First-principles data

SevenNet-0 (machine-learned potential) predicts that Ba3CaMg2B3O9F3 (space group R3) has a bulk modulus B0 of 74 GPa.